PBEsol (partly with r2SCAN force constants) + T-matrix and Boltzmann transport predicts that Zn incorporated on the C sublattice (Zn_C) in 4H-SiC (4H polytype, hexagonal (h) C site, charge -1, 1 unpaired electron, no free-carrier scattering, 1e20 defects/cm³, 300 K, relaxation-time approximation) (remark: the same calculation in r2SCAN missed its lab check on dopants that give free carriers; the defect's scattering is probably a little low; leaves out scattering by the defect's spin or reorientation; rough, as its electronic state depends on the k-points; sensitive to a small gap between the defect's levels) has a phonon frequency at 50% thermal conductivity accumulation of 2.3 THz and a phonon MFP at 50% thermal conductivity accumulation of 830 nm.